Computed values

| compound | space group | case | functional | remark | result |
|---|---|---|---|---|---|
| C<sub>6</sub>H<sub>4</sub>N<sub>10</sub>S<sub>2</sub>Zn | C2/c, monoclinic | negative charge carriers (e⁻) | r2SCAN+SOC | The undoped crystal's own electrons and holes change the coefficient by 10 μV/K or more up to 10¹⁸ per cm³ at 900 K, and the second set's often at heavier doping and lower temperature too. Those values hang on the gap, and on giving electrons and holes the same relaxation time. r2SCAN usually makes a gap too narrow. HSE06 gives these bands a gap of 2.39 eV | Seebeck coefficient at 600 K (doping 1e+18 per cm³) -701 μV/K; Seebeck coefficient at 600 K (doping 1e+19 per cm³) -503 μV/K; Seebeck coefficient at 600 K (doping 1e+20 per cm³) -305 μV/K; Seebeck coefficient at 600 K (doping 1e+21 per cm³) -110 μV/K |
| Ag<sub>5</sub>AsSe<sub>4</sub> | P1, triclinic | p-type transport | r2SCAN+SOC | The undoped crystal's own electrons and holes change the coefficient by 10 μV/K or more up to 10¹⁸ per cm³ at 900 K, and the second set's often at heavier doping and lower temperature too. Those values hang on the gap, and on giving electrons and holes the same relaxation time. r2SCAN usually makes a gap too narrow. HSE06 gives these bands a gap of 1.52 eV | Seebeck coefficient at 600 K (doping 1e+18 per cm³) 628 μV/K; Seebeck coefficient at 600 K (doping 1e+19 per cm³) 430 μV/K; Seebeck coefficient at 600 K (doping 1e+20 per cm³) 237 μV/K; Seebeck coefficient at 600 K (doping 1e+21 per cm³) 74 μV/K |
| AgHgSBr | Pmma, orthorhombic | negative charge carriers (e⁻) | r2SCAN+SOC | - | Seebeck coefficient at 600 K (doping 1e+18 per cm³) -443 μV/K; Seebeck coefficient at 600 K (doping 1e+19 per cm³) -249 μV/K; Seebeck coefficient at 600 K (doping 1e+20 per cm³) -90 μV/K |
| Ca<sub>5</sub>Ga<sub>2</sub>Sb<sub>6</sub> | Pbam, orthorhombic | negative charge carriers (e⁻) | r2SCAN+SOC | The undoped crystal's own electrons and holes change the coefficient by 10 μV/K or more up to 10¹⁹ per cm³ at 300 K, up to 10²⁰ at 600 K and up to 10²⁰ at 900 K, and the second set's often at heavier doping and lower temperature too. Those values hang on the gap, and on giving electrons and holes the same relaxation time. r2SCAN usually makes a gap too narrow. HSE06 gives these bands a gap of 0.30 eV | Seebeck coefficient at 600 K (doping 1e+18 per cm³) -28 μV/K; Seebeck coefficient at 600 K (doping 1e+19 per cm³) -63 μV/K; Seebeck coefficient at 600 K (doping 1e+20 per cm³) -133 μV/K; Seebeck coefficient at 600 K (doping 1e+21 per cm³) -16 μV/K |
| Ag2HgSiSe4 | I-42m | holes | r2SCAN+SOC | The undoped crystal's own electrons and holes change the coefficient by 10 μV/K or more up to 10¹⁹ per cm³ at 600 K and up to 10²⁰ at 900 K, and the second set's often at heavier doping and lower temperature too. Those values, of which some even have their sign reversed, hang on the gap, and on giving electrons and holes the same relaxation time. r2SCAN usually makes a gap too narrow. HSE06 gives these bands a gap of 0.94 eV | Seebeck coefficient at 600 K (doping 1e+18 per cm³) -85 μV/K; Seebeck coefficient at 600 K (doping 1e+19 per cm³) 420 μV/K; Seebeck coefficient at 600 K (doping 1e+20 per cm³) 283 μV/K; Seebeck coefficient at 600 K (doping 1e+21 per cm³) 123 μV/K |
| AgInTe2 | Pna21 | holes | r2SCAN+SOC | The undoped crystal's own electrons and holes change the coefficient by 10 μV/K or more up to 10¹⁸ per cm³ at 600 K and up to 10¹⁹ at 900 K, and the second set's often at heavier doping and lower temperature too. Those values, of which some even have their sign reversed, hang on the gap, and on giving electrons and holes the same relaxation time. r2SCAN usually makes a gap too narrow. HSE06 gives these bands a gap of 0.85 eV | Seebeck coefficient at 600 K (doping 1e+18 per cm³) 503 μV/K; Seebeck coefficient at 600 K (doping 1e+19 per cm³) 354 μV/K; Seebeck coefficient at 600 K (doping 1e+20 per cm³) 178 μV/K; Seebeck coefficient at 600 K (doping 1e+21 per cm³) 49 μV/K |
| LiYSe2 | R-3m | holes | HSE06+SOC | - | Seebeck coefficient at 600 K (doping 1e+18 per cm³) 609 μV/K; Seebeck coefficient at 600 K (doping 1e+19 per cm³) 411 μV/K; Seebeck coefficient at 600 K (doping 1e+20 per cm³) 223 μV/K; Seebeck coefficient at 600 K (doping 1e+21 per cm³) 77 μV/K |
| Zn2AlO2N | Cmc21 | holes | HSE06+SOC | - | Seebeck coefficient at 600 K (doping 1e+18 per cm³) 723 μV/K; Seebeck coefficient at 600 K (doping 1e+19 per cm³) 525 μV/K; Seebeck coefficient at 600 K (doping 1e+20 per cm³) 332 μV/K; Seebeck coefficient at 600 K (doping 1e+21 per cm³) 178 μV/K |
| Zn<sub>3</sub>InAlO<sub>6</sub> | R3m, rhombohedral | negative charge carriers (e⁻) | HSE06+SOC | - | Seebeck coefficient at 600 K (doping 1e+18 per cm³) -431 μV/K; Seebeck coefficient at 600 K (doping 1e+19 per cm³) -239 μV/K; Seebeck coefficient at 600 K (doping 1e+20 per cm³) -83 μV/K |
| HfZr3O8 | P-1 | holes | HSE06+SOC | - | Seebeck coefficient at 600 K (doping 1e+18 per cm³) 743 μV/K; Seebeck coefficient at 600 K (doping 1e+19 per cm³) 545 μV/K; Seebeck coefficient at 600 K (doping 1e+20 per cm³) 346 μV/K; Seebeck coefficient at 600 K (doping 1e+21 per cm³) 148 μV/K |
| K2NaBP2 | C2/m | holes | HSE06+SOC | - | Seebeck coefficient at 600 K (doping 1e+18 per cm³) 685 μV/K; Seebeck coefficient at 600 K (doping 1e+19 per cm³) 487 μV/K; Seebeck coefficient at 600 K (doping 1e+20 per cm³) 290 μV/K; Seebeck coefficient at 600 K (doping 1e+21 per cm³) 106 μV/K |
| α-magnesium bismuthide | P-3m1, trigonal | p-type transport | HSE06+SOC | - | Seebeck coefficient at 600 K (doping 1e+18 per cm³) -60 μV/K; Seebeck coefficient at 600 K (doping 1e+19 per cm³) -59 μV/K; Seebeck coefficient at 600 K (doping 1e+20 per cm³) -47 μV/K; Seebeck coefficient at 600 K (doping 1e+21 per cm³) 43 μV/K |
| silver orthotellurate | R-3, rhombohedral | negative charge carriers (e⁻) | HSE06+SOC | - | Seebeck coefficient at 600 K (doping 1e+18 per cm³) -490 μV/K; Seebeck coefficient at 600 K (doping 1e+19 per cm³) -295 μV/K; Seebeck coefficient at 600 K (doping 1e+20 per cm³) -122 μV/K |
| RbSmO<sub>2</sub> | R-3m, rhombohedral | p-type transport | r2SCAN+SOC | - | Seebeck coefficient at 600 K (doping 1e+18 per cm³) 876 μV/K; Seebeck coefficient at 600 K (doping 1e+19 per cm³) 678 μV/K; Seebeck coefficient at 600 K (doping 1e+20 per cm³) 480 μV/K; Seebeck coefficient at 600 K (doping 1e+21 per cm³) 284 μV/K |
| cubic perovskite silver niobate | - | negative charge carriers (e⁻) | r2SCAN+SOC | - | Seebeck coefficient at 600 K (doping 1e+18 per cm³) -675 μV/K; Seebeck coefficient at 600 K (doping 1e+19 per cm³) -477 μV/K; Seebeck coefficient at 600 K (doping 1e+20 per cm³) -283 μV/K; Seebeck coefficient at 600 K (doping 1e+21 per cm³) -109 μV/K |
| P<sub>2</sub>Te<sub>2</sub>O<sub>9</sub> | Cc, monoclinic | negative charge carriers (e⁻) | HSE06+SOC | The electrons are so heavy that they may hop rather than move in bands, which the calculation assumes | Seebeck coefficient at 600 K (doping 1e+18 per cm³) -756 μV/K; Seebeck coefficient at 600 K (doping 1e+19 per cm³) -558 μV/K; Seebeck coefficient at 600 K (doping 1e+20 per cm³) -360 μV/K; Seebeck coefficient at 600 K (doping 1e+21 per cm³) -164 μV/K |
| CaPo | Fm-3m | holes | HSE06+SOC | - | Seebeck coefficient at 600 K (doping 1e+18 per cm³) 489 μV/K; Seebeck coefficient at 600 K (doping 1e+19 per cm³) 294 μV/K; Seebeck coefficient at 600 K (doping 1e+20 per cm³) 122 μV/K |
| BiSiTe<sub>3</sub> | R-3, rhombohedral | p-type transport | r2SCAN+SOC | The undoped crystal's own electrons and holes change the coefficient by 10 μV/K or more up to 10¹⁹ per cm³ at 600 K and up to 10¹⁹ at 900 K, and the second set's often at heavier doping and lower temperature too. Those values, of which some even have their sign reversed, hang on the gap, and on giving electrons and holes the same relaxation time. r2SCAN usually makes a gap too narrow. HSE06 gives these bands a gap of 0.39 eV | Seebeck coefficient at 600 K (doping 1e+18 per cm³) 112 μV/K; Seebeck coefficient at 600 K (doping 1e+19 per cm³) 314 μV/K; Seebeck coefficient at 600 K (doping 1e+20 per cm³) 172 μV/K; Seebeck coefficient at 600 K (doping 1e+21 per cm³) 53 μV/K |
| Sr3Lu4O9 | R3 | electrons | HSE06+SOC | - | Seebeck coefficient at 600 K (doping 1e+18 per cm³) -471 μV/K; Seebeck coefficient at 600 K (doping 1e+19 per cm³) -276 μV/K; Seebeck coefficient at 600 K (doping 1e+20 per cm³) -108 μV/K |
| Rb<sub>2</sub>NaHoF<sub>6</sub> | I4/m, tetragonal | negative charge carriers (e⁻) | r2SCAN+SOC | - | Seebeck coefficient at 600 K (doping 1e+18 per cm³) -495 μV/K; Seebeck coefficient at 600 K (doping 1e+19 per cm³) -300 μV/K; Seebeck coefficient at 600 K (doping 1e+20 per cm³) -125 μV/K |
| lanthanum fluoride | P6<sub>3</sub>/mmc, hexagonal | p-type transport | r2SCAN+SOC | - | Seebeck coefficient at 600 K (doping 1e+18 per cm³) 714 μV/K; Seebeck coefficient at 600 K (doping 1e+19 per cm³) 516 μV/K; Seebeck coefficient at 600 K (doping 1e+20 per cm³) 320 μV/K; Seebeck coefficient at 600 K (doping 1e+21 per cm³) 144 μV/K |
| potassium bicarbonate | P2<sub>1</sub>/c, monoclinic | negative charge carriers (e⁻) | r2SCAN+SOC | - | Seebeck coefficient at 600 K (doping 1e+18 per cm³) -586 μV/K; Seebeck coefficient at 600 K (doping 1e+19 per cm³) -388 μV/K; Seebeck coefficient at 600 K (doping 1e+20 per cm³) -201 μV/K; Seebeck coefficient at 600 K (doping 1e+21 per cm³) -85 μV/K |
| K2Zn(NH2)4 | P-1 | holes | r2SCAN+SOC | - | Seebeck coefficient at 600 K (doping 1e+18 per cm³) 719 μV/K; Seebeck coefficient at 600 K (doping 1e+19 per cm³) 520 μV/K; Seebeck coefficient at 600 K (doping 1e+20 per cm³) 323 μV/K; Seebeck coefficient at 600 K (doping 1e+21 per cm³) 136 μV/K |
| TiSnO<sub>4</sub> | I-4m2, tetragonal | negative charge carriers (e⁻) | HSE06+SOC | - | Seebeck coefficient at 600 K (doping 1e+18 per cm³) -661 μV/K; Seebeck coefficient at 600 K (doping 1e+19 per cm³) -462 μV/K; Seebeck coefficient at 600 K (doping 1e+20 per cm³) -264 μV/K; Seebeck coefficient at 600 K (doping 1e+21 per cm³) -79 μV/K |